SOGGA run on YRh2NiSi2 (Imma), neutral Y vacancy, 36-atom cell finished: D(E) averaged from about 0.4 eV below to about 0.4 eV above E_F = 0.373 states/eV per atom
DFT-PBEsol run on WMo3Zr6 (Amm2) (remark: doubtful: it relaxed to a cell whose proportions differ from the given one's by over 8%) finished: D(E) averaged from about 0.4 eV below to about 0.4 eV above E_F = 1.419 states/eV per atom, E_mix (ref. Zr3W2 and Zr3Mo2, both I4/mmm) = 0.841 meV per atom
DFT-PBEsol run on Al2Cu3Ti5 (P3m1) finished: D(E) averaged from about 0.4 eV below to about 0.4 eV above E_F = 0.843 states/eV per atom
r2SCAN+D3(BJ) run on CdZn2Te3 (Cmc21), point defect H(i)[0], 36-atom cell, from the pure elements (remark: doubtful: it includes the strain energy of another functional's geometry) finished: ΔE_f = 1.97 eV
PBEsol+DMFT run on MnSb2S4 (P-1) (remark: not the ground state) finished: largest lasting magnetic moment of any d shell in the paramagnetic regime = 4.783 μB, largest unscreened (instantaneous) d-shell local moment = 4.806 μB
r2SCAN+D3(BJ) run on (110) Rh5V4 surface (I4/mmm), 11.3 Å film finished: D(E) averaged from about 0.2 eV below to about 0.2 eV above E_F = 0.924 states/eV per atom, spin polarization near E_F = 50.88 %, largest atomic spin magnetic moment = 1.827 μB
r2SCAN+D3(BJ) run on VSnS3Te (P3m1) finished: cell length a = 3.585 Å, unit cell dimension c = 12.28 Å
WC run on RuO2 (P42/mnm), Mo substituting for Ru, 1 in 8 finished: D(E) averaged from about 0.4 eV below to about 0.4 eV above E_F = 0.689 states/eV per atom
DFT-HSE06 run on AlAgTe2 (I-42d), vanadium replacing Al, 1 in 8 finished: cell length a = 6.381 Å, unit cell dimension c = 12.14 Å, avg. dopant–NN distance (4 neighbors) = 2.653 Å, atomic volume change ΔΩ/Ω_0 = 0.199 %
DFT-HSE06 run on (010) Al5NiRh6 surface (Cmmm), 12.6 Å film finished: D(E) averaged from about 0.2 eV below to about 0.2 eV above E_F = 0.213 states/eV per atom, spin polarization near E_F = -4.52 %, largest atomic spin magnetic moment = 1.359 μB
optPBE-vdW run on BiSn2Pt9 (P4/mmm), point defect C(i)[0], 24-atom cell, from the pure elements (remark: doubtful: it includes the strain energy of another functional's geometry) finished: ΔE_f = 3.42 eV
vdW-DF-cx run on Pd2P2O7 (C2/c), point defect Au(Pd) (site 2 of 2), 1 in 8 finished: total spin moment m_s of the cell = 1 μB, largest atomic spin magnetic moment = 0.477 μB
PET-OMAD-S (machine-learned potential) run on TaPd6Cu5 (Cmmm) finished: bulk modulus = 177 GPa
AM05 run on (010) BiCoZr3 surface (P21/m), 7.9 Å film finished: D(E) averaged from about 0.2 eV below to about 0.2 eV above E_F = 1.020 states/eV per atom
DFT-r2SCAN run on zircon VLuO4, point defect Ir(V), 1 in 6 finished: ΔE_sub = 9.06 eV
rev-vdW-DF2 run on RhSeSO8 (Cm) finished: V/N = 13.7 Å3/atom
optB86b-vdW+U run on CoC4N2H8O4 (C2/m) finished: largest atomic spin magnetic moment = 2.739 μB
DFT (LDA) run on Sn2RbKS2O (C2/m) finished: direction-averaged hole mass m_h (harmonic mean) = 0.239 m0
DFT-HSE06 run on Ga4InBP6 (P1), point defect V(P)[0] (site 4 of 6), 24-atom cell (remark: doubtful) finished: total spin moment m_s of the cell = 0.250 μB, largest atomic spin magnetic moment = 0.036 μB
DFT-r2SCAN run on Ni2CoV3Si3 (P3m1), point defect v(Si)[0] (site 2 of 3), 36-atom cell, from the pure elements (remark: doubtful) finished: ΔE_f = 2.08 eV
DFT-r2SCAN run on Ir3CuZn4 (I4/mmm), (100) surface, 6.3 Å film finished: mean nearest-neighbour (NN) spacing = 2.543 Å, distance between the top and bottom atomic planes of the slab = 4.555 Å, shortest interatomic distance = 2.473 Å
HSE12s run on CaMgAuAl (C2/m), (001) surface, 7.6 Å film finished: calculated energy band gap = 0.00 eV
DFT (LDA) run on GaAl2Li3O6 (Cm) finished: formation energy per atom = -2.49 eV atom⁻¹
DFT-HSE06 run on (110) NbY4N5 surface (I4), 15.8 Å film finished: E_vac − E_F = 2.40 eV